{"compound": "hydroxylated anatase TiO2(001), with 4.7 terminal OH per nm²", "system": "Ti atom (in C4H11O3Ti; bonded to 3 O, and to 2 O of the surface) of the adsorbed product of the step O-Ti(OEt)3* + H2O → O-Ti(OH)(OEt)2* + EtOH (earlier: Ti(OEt)4 monomer binds at O-H and loses OEt as EtOH), coverage 0.78 per nm²", "method": "r2SCAN ΔSCF on r2SCAN+rVV10 geometries", "remark": "not checked against measurements; the real surface's full reconstruction is left out; the product may have lower forms; less sure for a transition metal in a compound", "core-level Ti 2p3/2 binding-energy shift (relative to Ti bonded to 4 O in gaseous Ti(OEt)4) [eV]": 0.38, "initial-state part of the Ti 2p3/2 shift (relative to Ti bonded to 4 O in gaseous Ti(OEt)4) [eV]": 1.53, "final-state (screening) part of the Ti 2p3/2 shift (relative to Ti bonded to 4 O in gaseous Ti(OEt)4) [eV]": -1.15}
{"compound": "bare TiN(100)", "system": "surface Ti atom (bonded to 5 N, and to F of the adsorbate; 0.1 Å below the adsorbate-free surface's top heavy atom; one of 4 alike) beside the adsorbed product of the step WF5* → WF4* + F* (earlier: WF6 dissociates at its bond to F), coverage 0.86 per nm²", "method": "PBEsol ΔSCF on r2SCAN+rVV10 geometries", "remark": "its lab check passed, but had no case like this; the product may have lower forms", "Ti 2p3/2 binding energy shift relative to the substrate peak [eV]": 0.16}
{"compound": "bare, unpassivated (001) surface of the C54 polymorph of TiSi2", "system": "surface Ti atom (bonded to H and 8 Si, and to C and Al of the adsorbate; level with the adsorbate-free surface's top heavy atom) beside reacted AlHMe2 (split into C2H6Al (on Si and Ti) and H (on Si and Ti)), surface concentration Γ = 0.64 nm⁻²", "method": "PBEsol ΔSCF on r2SCAN+rVV10 geometries", "remark": "its lab check passed, but had no case like this; the thin slab distorts; the surface is metastable, as it has a lower form; other products may be lower", "Ti 2p3/2 binding energy shift relative to the substrate peak [eV]": 0.56}